DFT results

β-Si$_{3}$N$_{4}$(0001) with surface densities of 6.0 nm⁻² for NH$_{2}$ and 6.0 nm⁻² for NH, band of the symmetric Si-C stretch of CH3 bonded to Si (mixed with the rock of CH3 bonded to Si; 2 modes per cell) at the reacting site after the step N-H* + SiMe3(NMe2) → N-SiMe2(NMe2)* + CH4, 1.5 nm² cell by rev-vdW-DF2 (remark: not checked against measurements; the product may have lower forms) -> IR intensity per cell with the field normal to the surface 4.4 km/mol
a-InGaZnO$_{4}$ at a low density of 5.53 g/cm³, O atom (bonded to 1 In, 1 Ga and 2 Zn; 3.15 Å from the defect) at an O vacancy holding one H (charge -1; as H on metal; the missing O was bonded to 2 In and 1 Ga; nearest metals In at 1.9 Å, Ga at 1.9 Å, In at 2.1 Å, Zn at 3.9 Å and Zn at 3.9 Å) by r2SCAN (remark: not checked against measurements; a learned potential made the glass; metals trap two of the electrons, and in HSE06 such forms are almost never as stable as charge +1; without the cell's charged background, about 0.2 eV higher per unit of positive charge; with the core hole its sign may differ) -> O 1s binding energy shift without final-state effects, relative to the O average in the defect-free film 0.08 eV, ΔE$_{B}$(O 1s, initial state) with respect to the same site in the defect-free cell -0.19 eV